First-principles data

Crystal & Space group & System & Theory & Remark & Surface energy γ [J/m2] \\
\hline
AuPd & Pmma & (100) facet, t_film = 4.7 Å & optB88-vdW & doubtful: it includes the strain energy of another functional's geometry & 1.3 \\
Ba3Ge4In2 & C2/m & (110) facet, t_film = 8.4 Å & DFT (LDA) & doubtful: it includes the strain energy of another functional's geometry & 0.7 \\
Ge3Hf4Mo & I4/mcm & (101) facet, t_film = 9.3 Å & DFT-r2SCAN & - & 1.9 \\
AlLa2Ru2 & Immm & (100) facet, t_film = 4.0 Å & DFT-r2SCAN & - & 1.0 \\
MgPt2Si2 & C2/m & (010) facet, t_film = 10.3 Å & DFT-PBEsol & - & 2.2 \\
LaPdAuAg & R3m & (11-20) surface, 6.9 Å film & DFT-HSE06 & doubtful: it includes the strain energy of another functional's geometry & 0.9 \\
HfO4Zr & Pc & (010) facet, t_film = 15.1 Å & DFT-r2SCAN & doubtful: it includes the strain energy of another functional's geometry & 2.1 \\
AlP3 & R-3m & (10-11) facet, t_film = 10.2 Å & PET-OMAD-S (machine-learned potential) & - & 0.6 \\